Calculated properties

Calculations on one impact of a neutral 25 eV Ar atom on β-Si3N4(0001) with 6.0 NH2 and 6.0 NH per nm² after 6.0 NH2 per nm² were exchanged for F (normal-incidence trajectory, lateral offset 0.14 Å from H (0.7 Å above top) and 0.53 Å from N (0.2 Å below top), T = 0 K) with r2SCAN molecular dynamics (remark: not checked against measurements; the total energy wasn't well conserved; one trajectory, not a mean) yield a final translational energy E_f of scattered Ar of 4.11 eV and an energy ratio E1/E0 of the scattered Ar projectile of 16.4 %.